Calculated properties

hydroxylated α-Al2O3(0001) with 15.3 bridging OH/nm², reaction O-H* + Cu(acac)2 → O-Cu(acac)* + Hacac (first ligand exchange), A = 1.37 nm² per surface cell / r2SCAN+rVV10 (remark: the saddle may be that of another motion) / qB(reacting H, TS) 0.64 e / qB(reacting Cu, TS) 1.27 e
baddeleyite-type HfO2, Zr-for-Hf substitution adjacent to an Y-for-Hf substitution, charge -1, atom: O with 1 Zr at 1.99 Å, 1 Hf at 2.08 Å and 1 Y at 2.17 Å, 2.0 Å from the defect / r²SCAN / QTAIM atomic charge of O in the ground state -1.31 e / shift in the QTAIM atomic charge of O from its value in the defect-free crystal -0.02 e
zinc blende Al0.75Sc0.25N co-doped with 8.33% Zn and 8.33% Hf on the cation sites, zero external stress, random alloy modelled by one Al28Sc12Hf4Zn4N48 SQS / r2SCAN+rVV10 (remark: not checked against measurements) / cell parameter a 4.554 angstrom
a-Al2O3/ML-WSe2, Al atom (bonded to 4 O at 1.71 to 1.89 Å; 1.7 Å from the defect's centre; 2.0 Å into the amorphous Al2O3 from the interface) at an O dangling bond (backed by two Al) (charge -1; 1.3 Å into the amorphous Al2O3 from the interface) in a stack / r2SCAN ΔSCF on HSE06+D3(BJ) geometries (remark: atoms' shifts narrowly missed their lab check; one small model of the interface; the frozen core made Al's shifts 12% off in test molecules) / Al 2p BE shift vs. the same atom without the defect -1.19 eV
reaction Si2Cl6* → 2 SiCl3* on Si-terminated TaSi2(10-12) precovered with 15.7 F per nm², in-plane cell area 1.53 nm² / optB88-vdW//rev-vdW-DF2 (remark: the same calculation in rev-vdW-DF2 missed its lab check on clean surfaces' barriers; the layer has a lower arrangement that the search missed; the barrier may be far too high, as the path may not begin at the reactant's lowest pose; the surface itself rearranges; counts from the reactant's rearranged layer; the top may be too high, as its layer is in a higher form than the reactant's; the search may have missed a lower arrangement of the layer; may include a further rebuilding of the surface; further bonds break past the saddle) / Ea,app (from the gas-phase reactant) 3.45 eV / ΔETS relative to the clean surface (gas-phase reference for both) 3.46 eV
loss of one H atom from adsorbed HCOOH to the Mo(321) surface, leaving COOH* and H*, at an iodine precoverage of 5.4 atoms per nm², in-plane cell area 1.11 nm² / harmonic transition-state theory on RPBE//rev-vdW-DF2 (remark: the layer rearranges into a higher form than its reference, and a lower one may exist; no saddle, as the path falls straight to the products; the reactant is unbound in this method, so this means little) / log10 k_fwd (s⁻¹) at 200 °C 13.0 / log10 k_fwd (s⁻¹) at 300 °C 13.0 / log10 k_fwd (s⁻¹) at 400 °C 13.0
orthorhombic TiSi2 (Cmcm, #63), C trapped at a vacancy of Si, energetically preferred Si site, 2 Si and 2 Ti in the coordination shell of C / r²SCAN (remark: not checked against measurements) / ZPE-uncorrected E_bind(C_i–vacancy) with attraction taken as positive 1.14 eV / Eb of interstitial C to the vacancy (with ZPE, Eb > 0 for attraction) 1.19 eV
amorphous In-Ga-Zn oxide (In:Ga:Zn = 1:4:1), O atom (bonded to 3 Ga; to 1 In and 2 Ga without the defect; 2.40 Å from the defect) at an O vacancy holding two H (charge 0; as two H on metals; the missing O was bonded to 1 In, 1 Ga and 1 Zn; nearest metals Ga at 1.7 Å, Zn at 2.1 Å, In at 2.3 Å, Ga at 3.3 Å and Ga at 3.7 Å) / HSE06 on r2SCAN geometries (remark: such values missed their lab check; a learned potential made the glass) / ¹⁷O quadrupolar coupling constant C_Q 7.18 MHz
capacitor at V = 0 (film: wurtzite Al0.67Sc0.33N (0001), both electrodes: TiN (111) with Ti termination), 8 cation planes thick, ordered alloy with zigzag chains of the rarer cation, rock-salt TiN strained to fit the film, abrupt single-domain model, with 1/3 H added for each outermost cation at its top interface, polarized away from the top interface / r2SCAN+rVV10 (remark: the same calculation in HSE06 missed its lab check; the electrode is strained by up to 5.6%) / electron SBH at the interface on the tail side of the polarization vector 0.76 eV / electron Schottky barrier height with polarization pointing toward the interface 1.79 eV / hole injection barrier at the electrode from which the polarization points away 2.66 eV / Φp (P pointing toward the interface) 1.63 eV
isolated Mn atom on a single MoSe2 layer / transition-state theory on HSE06//r2SCAN+rVV10 with r2SCAN+rVV10's prefactor (remark: the same calculation in r2SCAN+rVV10 missed its lab check on barriers; only a scale, as the barrier is under 3 kT) / jump rate per path along the easiest diffusion direction at 400 °C 2.4e+11 s⁻¹
amorphous multicomponent oxide with In, Ga and Zn cations in a mole ratio of 10:1:1, Ga atom (neighbours O at 1.87, 1.88, 1.96 and 1.98 Å; H at 1.79 Å; nearest metal Zn at 3.01 Å; 1.79 Å from the defect) at an O vacancy holding one H (charge +1; as H on metal; the missing O was bonded to 1 In, 1 Ga and 1 Zn; nearest metals Ga at 1.8 Å, Zn at 2.0 Å, In at 2.2 Å, In at 3.3 Å and In at 3.7 Å) / r²SCAN (remark: such values missed their lab check; a learned potential made the glass; the structure isn't a minimum in HSE06) / ⁷¹Ga QCC (C_Q) -14.3 MHz / asymmetry parameter η of the electric field gradient tensor 0.73
indium gallium oxide (amorphous, 3 In per 1 Ga), In atom (bonded to 5 O; to 6 O without the defect; 2.33 Å from the defect) at an O vacancy (charge 0; the missing O was bonded to 3 In and 1 Ga; nearest metals Ga at 1.6 Å, In at 2.0 Å, In at 2.3 Å, In at 2.7 Å and Ga at 3.4 Å) / LAK on r2SCAN geometries (remark: such values missed their lab check, which had only other elements; a learned potential made the glass; it may ionize in a larger cell) / QCC C_Q for In-115 166 MHz
Pd(111) (clean surface), C atom (bonded to H, 2 C and Ru; C-C 1.44 to 1.48 Å, C-Ru 2.14 Å; one of 2 alike) of intact adsorbed Ru(EtCp)2, 0.95 nm⁻² coverage / r2SCAN on r2SCAN+rVV10 geometries (remark: partly dissociated, with a bond stretched by over 18%) / Q_Bader of C (ground state) -0.12 e / C Bader charge (core-hole state, incl. hole charge) -1.15 e / screening electrons gained by the adsorbate with the core hole (Bader count, which overstates charge transfer) 0.89 / range (max − min) of C 1s shifts over like atoms in the initial-state approximation 0.12 eV
gaseous Mo(CO)5(NMe3), name: pentacarbonyl(trimethylamine)molybdenum / ωB97M-V//ωB97X-D3(BJ) (remark: not checked against measurements; far from the other functionals) / adiabatic IE 7.03 eV
gas-phase ligand exchange Ti(CH3)2Cp2 + AlCl3 → Ti(CH3)Cp2Cl + Al(CH3)Cl2 / r2SCAN-D4//ωB97X-D3(BJ) (remark: not checked against measurements; the saddle lies below the separated products) / enthalpy of activation at 298 K (singlet pathway, from separated reactants) -62.8 kJ/mol
Sn-O bond cleavage of the Sn silicate cluster model SnF3-OSi(OH)3 by acid hydrolysis with H3O⁺ in water, 3 more waters included explicitly, 1 mol dm⁻³ etchant, proceeds by hydrolysis / LC-ωPBE-D3(BJ)/SMD//B3LYP-D4 (remark: this method missed its lab check; the metal has fewer neighbors than in many solids, so may react far more easily than its film; the metal may hold too few waters; ωB97M-V's barriers on metals are below measured ones; forms with a further bridge, which can be much lower, were left out) / activation free energy at 25 °C (largest rise from the reactants or any earlier minimum) 55.7 kJ/mol / common logarithm of the transition-state theory (TST) rate per bond per second in 1 molar etchant at 25 °C 3.0
gas-phase dissociative ionization e⁻ + CoCl2(SMe2) → CoCl(SMe2)⁺ + Cl + 2 e⁻ / CCSD(T)//ωB97X-D3(BJ) (remark: not checked against measurements) / thermochemical reaction threshold ΔE(0 K) 10.96 eV
orthorhombic PdSi (Pnma, #62), free-standing 1.36 nm diameter [010] nanowire, wire stoichiometry Pd17Si17, 34 atoms in the 1D unit cell / PBEsol on rescaled r2SCAN geometries / N(EF) 0.447 states/(eV atom)
substitutional Y on the Cu site in amorphous Cu50Ta50, mean value over the sites sampled / r²SCAN (remark: this method missed its lab check; a learned potential made the glass; only 1 site gave a value; sites were chosen for an easy hop of the host's atom) / vacancy-hop activation energy relative to Cu self-diffusion (migration barrier difference minus binding energy) -0.63 eV
the product complex of the gas-phase protolysis Ni(CH2CHCH2)2 + HI → Ni(CH2CHCH2)I + CH3CHCH2, singlet / PW6B95-D3(BJ)//ωB97X-D3(BJ) (remark: not checked against measurements) / ΔH(298 K) relative to separated reactants -133.5 kJ/mol
sulfur at the coincidence-lattice interface between the (0001) face of Ru and the (001) face of TiN, Γ = 1/1.01 atoms/nm², 16:11 interface supercell, twisted by 4.3°, TiN lattice strained 3.1% and -0.2% / r²SCAN (remark: this method missed its lab check; an idealized interface, with no sites tried inside the TiN) / Rice-Wang strengthening energy per solute atom (positive = strengthening, negative = embrittling), solute remaining on the TiN surface -0.38 eV / change in interfacial work of separation ΔW_sep per area, solute on the TiN side after fracture -0.06 J/m2
α-cristobalite SiO2(101) with 4.9 single silanols per nm², reaction O-H* + SiMe2(OMe)2 → O-SiMe2(OMe)* + MeOH (first ligand exchange), 1.63 nm² cell / HSE06-D3(BJ)//r2SCAN+rVV10 with a ωB97M-V cluster correction (remark: r2SCAN+rVV10 missed its lab check on barriers; a higher saddle may lie on the way) / E(TS) − E(adsorbed reactants) 1.31 eV / E(TS) − E(separated reactants) 0.32 eV / reverse energy barrier from the product state before desorption 1.52 eV
polar orthorhombic (Pca21) ZrO2 with V on 6.25% of the cation sites and N on 3.12% of the anion sites, cell and ions relaxed to zero stress, single Zr30V2O62N2 SQS cell, single-domain state, 1 along the long axis, 3 along P measured from the fluorite phase / HSE (remark: not checked against measurements; functionals disagree widely) / piezoelectric stress constant e33 -1.46 C/m²
2H-MoS2 (P63/mmc) with V on 3.12% of the Mo sites (5.8×10²⁰ cm⁻³), bulk layered crystal, periodic array of neutral dopants, at the undoped r2SCAN+rVV10 lattice, no spin-orbit coupling / r2SCAN on r2SCAN+rVV10 geometries (remark: the same calculation in HSE06 missed its lab check) / hole optical effective mass along c from the rigid bands of the pristine host at equal carrier density 1.10 m₀ / conductivity effective mass perpendicular to c for the undoped host with rigid bands at the same hole concentration 0.759 m₀
Mg3CdTe4 (P-43m), Er on Mg's site, an ordered alloy, with the pure elements as reservoirs / r2SCAN+rVV10 with HSE06 band edges (remark: the guest's 4f shell is frozen; not checked against measurements) / formation energy ΔEf with the Fermi level at the center of the bandgap -0.57 eV / favoured charge state with the Fermi energy at the middle of the band gap 1 e
(0001) surface of β-Si3N4 bearing 6.0 NH2 and 6.0 NH per square nanometer, band of the Si-N stretch of NH2 bonded to Si (one mode per cell) at the reacting site after the step N-H* + N-HfCl3* → (N)2HfCl2* + HCl (earlier: HfCl4 binds at N-H and loses Cl as HCl), in-plane cell area of 1.5 nm² / rev-vdW-DF2 (remark: such values missed their lab check in r2SCAN+rVV10; the product may have lower forms) / harmonic vibrational wavenumber ν̃ 879 1/cm
4H-SiC, Ti-for-Si substitution adjacent to an O-for-C substitution, 4H polytype, charge +1, spin 1/2, on the hexagonal site of C and the quasi-cubic site of Si, about Cs symmetry, nucleus: Ti with 3 C at 2.00 to 2.14 Å and 1 O at 2.13 Å, part of the defect and with the most spin / HSE (remark: transition-metal guests' couplings missed their lab check; much of the isotropic part may be the PAW potential's error; the orbital term is left out, and may be large) / A_iso(⁴⁷Ti) 36.0 MHz
GaN (10-10) slab with every top Ga bonded to one OH and every top N to one H, plus 8.1 adsorbed HCl per nm², surface area of 0.99 nm² per cell / r2SCAN+rVV10 (remark: a rebuilt layer, which a real surface needn't reach) / mean Bader charge before modification of surface O bonded to 1 H of the added atoms -1.26 e / q_O from Bader analysis, averaged over surface O with 1 bonded added H, after modification -1.24 e
reaction Pt(CH3)3(Cp)* + H* → Pt(CH3)2(Cp)* + CH4* on Si-terminated PtSi(011) (axes b < a < c) precovered with 2.5 H per nm², in-plane cell area 1.58 nm² / rev-vdW-DF2 / Pt–C distance in the transition state, breaking bond 2.49 angstrom / C-H bond length in the transition state (forming bond) 1.60 angstrom / rigid-slab imaginary frequency at the first-order saddle point, given as a positive number 901 1/cm / net Bader charge on the adsorbate in the activated complex -0.58 e / ZPVE correction to the forward barrier height -0.08 eV
antipolar orthorhombic (Pbca) Hf0.5Zr0.5O2 with Sr on 3.12% of the cation sites and compensating vacancies on 1.56% of the O sites, clamped to the polar phase's (111) plane at +1% biaxial strain, in its own lowest orientation, one quasi-random Zr16Hf15SrO63 cell / DFT-LDA (remark: not checked against measurements) / smallest pseudocubic lattice constant 5.010 angstrom / intermediate pseudocubic lattice constant 5.061 angstrom / largest of the three pseudocubic cell lengths 5.230 angstrom
hexagonal WC (P-6m2, #187), S_i migration, direction of highest diffusivity, parallel to the (001) plane, at equilibrium S replaces one C and pushes it off its site / PBEsol + harmonic transition-state theory on rescaled r2SCAN geometries and vibrations (remark: not checked against measurements; the small cell strains the saddle, raising its energy; a lower path may have been missed; most of the impurity would be trapped at vacancies, so a measured diffusivity would be lower) / log10 of the diffusion coefficient in m²/s at 100 °C -59.6 / log10 of the diffusion coefficient in m²/s at 400 °C -36.0 / log10 of the diffusion coefficient in m²/s at 800 °C -25.1 / apparent activation energy of the diffusion coefficient at 400 °C 3.92 eV / base-10 logarithm of the Arrhenius prefactor for diffusion in m²/s at 400 °C -6.7
c-BN, antisite B on the N sublattice, charge +1, spin 1/2, about Cs symmetry, nucleus: B with 3 N at 1.52 to 1.58 Å and 1 B at 1.61 Å, 1.61 Å from the atom with the most spin, mean of 2 alike / r2SCAN on HSE06 geometries (remark: the ground state is unsure) / boron-11 quadrupole coupling constant (QCC) -1.60 MHz / spin-up minus spin-down electron count in the atom's Voronoi cell 0.041 electrons